| formula | symmetry | case | method | enthalpy of formation [eV/atom] | measured |
|---|---|---|---|---|---|
| LiPtSb | P6<sub>3</sub>/mmc, No. 194 | - | r²SCAN | -0.64 | - |
| Li3Ni2RuO6 | C2 | - | r2SCAN+U | -1.66 | - |
| Cu<sub>2</sub>RuTe<sub>3</sub> | C2/m, No. 12 | - | r2SCAN+rVV10 | -0.07 | - |
| gallium orthoborate (GaBO<sub>3</sub>) | C2/m, No. 12 | - | r²SCAN | -2.21 | - |
| PtSb<sub>2</sub>Si | Pbcn, No. 60 | - | r2SCAN+rVV10 | -0.35 | - |
| CoFO<sub>2</sub>Sr | P-1, No. 2 | no spin | r2SCAN+U | -2.49 | - |
| Ag<sub>15</sub>CrCs<sub>48</sub>Te<sub>16</sub> | I4mm, No. 107 | - | r²SCAN | -0.66 | - |
| AGS (AgGaS<sub>2</sub>) | P4<sub>2</sub>/mbc, No. 135 | - | r²SCAN | -0.57 | AgGaS2 (I-42d): formation enthalpy = -302.8 kJ/mol (298 K, EMF) |